Simulation summary

## cubic Cr1 Se2 (space group Pa-3, no. 205), on the lattice of CrS2
TM results
magnetic moment: 0.68 μB per atom

## tetragonal Mg1 Te3 Zn2 (space group P-4m2, no. 115)
PET-OMAD-S (machine-learned potential) results
average κL at 300 K: 9.964 W/(m K)
κL perpendicular to c at 300 K: 11.04 W/(m K)
c-axis phonon thermal conductivity κph at T = 300 K: 7.806 W/(m K)
isotopically pure lattice thermal conductivity κ_pure at 300 K, averaged over x, y and z: 10.29 W/(m K)